First-principles data

compound	symmetry	method	WGP extinction ratio at 193 nm [dB]	transmittance of the wire-grid polariser at a wavelength of 193 nm [%]
PbHfO₃	I4/m, tetragonal	Meep, on r²SCAN with the gap of HSE06	35.4	23
NaGdTaNbO₇	Imma, orthorhombic	Meep, on r²SCAN with the gap of HSE06	32.3	27